Calculated properties

formula; symmetry; system; experiment; functional; result
ZnPd3Sr2Si4; C222; -; -; DFT (r2SCAN); mean density of states in a window of roughly ±0.4 eV centred on E_F 0.384 states/eV per atom
Ti; P6/mmm; (10-11) surface, 15.9 Å film; Ti (P63/mmc): mean surface energy 1.7 J/m²; SevenNet-l3i5 (machine-learned potential); surface energy per unit area 0.9 J/m2